DFT results

| formula | space group | system | functional | heat of formation [eV per atom] | experiment |
|---|---|---|---|---|---|
| Sc(OH)<sub>2</sub>Br | P2<sub>1</sub>/c, no. 14 | - | r²SCAN+rVV10 | -2.0 | - |
| CsMnF<sub>4</sub> | I4/mcm, no. 140 | - | DFT-PBE | -2.6 | - |
| AlVBO<sub>4</sub> | Pnma, no. 62 | - | DFT-r2SCAN | -2.8 | - |
| Hf<sub>3</sub>Ni<sub>2</sub>IrH<sub>3</sub> | C2/c, no. 15 | - | DFT-r2SCAN | -0.5 | - |
| Co2GeS4 | P-42m | - | DFT-r2SCAN | -0.4 | - |
| RbLiS<sub>2</sub>O<sub>7</sub> | P1, no. 1 | nonmagnetic calculation | DFT-r2SCAN | -1.8 | - |
| VOBr | Pmmn | - | DFT-r2SCAN | -2.0 | - |
| GeI2Br | C2/m | - | r²SCAN+D4 | -0.4 | - |
| NaLu<sub>4</sub>O<sub>4</sub>I<sub>5</sub> | Pm, no. 6 | - | DFT-PBE | -2.4 | - |
| tetragonal germanium monoarsenide | - | - | r²SCAN+rVV10 | 0.1 | - |
| SrSiO<sub>3</sub> (strontium metasilicate) | Pm-3m, no. 221 | - | DFT-r2SCAN | -3.0 | SrSiO3 (C2/c): formation enthalpy -371.2 kcal/mol, or -3.219 eV/atom (single crystal, 298 K) |
| CsInBr<sub>2</sub> | Cmcm, no. 63 | - | r²SCAN+rVV10 | -1.4 | - |
| CrVO4-type indium orthophosphate | - | - | DFT-HSE06 | -2.1 | - |
| K<sub>3</sub>Sb<sub>2</sub> | P4/mbm, no. 127 | - | DFT-r2SCAN | -0.5 | - |
| InAl<sub>2</sub>P<sub>3</sub> | Cmc2<sub>1</sub>, no. 36 | - | r²SCANh | -0.6 | - |
| Rb<sub>3</sub>LaBi<sub>2</sub> | Ibam, no. 72 | - | r²SCAN+rVV10 | -0.7 | - |